DFT results

Compound	Space group	System	Functional	Result
Y2NiIn	-	(110) film, about 7 Å thick (on the ordered crystal's own axes), with Ga for the outermost In	PBEsol	average distance from each atom to its closest neighbor 2.892 Å; out-of-plane distance between the outermost atoms 4.810 Å; nearest-neighbor distance between a substituted site and the rest of the film 3.083 Å
Ba6 Cu1 Ni1	P-31c	(11-20) surface, 7.6 Å thick	r2SCAN	average distance from each atom to its closest neighbor 3.019 Å; slab thickness between the outermost nuclei 6.970 Å; shortest interatomic distance 2.773 Å
Ag2 Sn1 Te3	Fdd2	(010) surface, 20.3 Å thick	PBEsol	average distance from each atom to its closest neighbor 2.728 Å; slab thickness between the outermost nuclei 18.52 Å; shortest interatomic distance 2.683 Å
S2 Sc2 Te1	Immm	(010) surface, 10.1 Å thick	HSE06	average distance from each atom to its closest neighbor 2.568 Å; slab thickness between the outermost nuclei 8.764 Å; shortest interatomic distance 2.448 Å
F5 Fr2 O1 V1	I4mm	(100) surface, 12.7 Å thick	HSE06	average distance from each atom to its closest neighbor 2.083 Å; slab thickness between the outermost nuclei 12.06 Å; shortest interatomic distance 1.589 Å
Mo1 Nb1 W4	C2/m	(100) surface, 7.8 Å thick	r2SCAN	average distance from each atom to its closest neighbor 2.593 Å; slab thickness between the outermost nuclei 6.166 Å; shortest interatomic distance 2.547 Å
Al1 Ge1 O3	P-31m	(10-10) surface, 16.8 Å thick	HSE06	average distance from each atom to its closest neighbor 1.795 Å; slab thickness between the outermost nuclei 15.50 Å; shortest interatomic distance 1.768 Å
Au1 Se3 Sr1 Y1	-	(010)-oriented film, ≈8-Å-thick layer with the outermost Se substituted by S, indices in the ordered crystal's lattice basis	PBEsol	average distance from each atom to its closest neighbor 2.569 Å; out-of-plane distance between the outermost atoms 6.723 Å; nearest-neighbor distance between a substituted site and the rest of the film 2.527 Å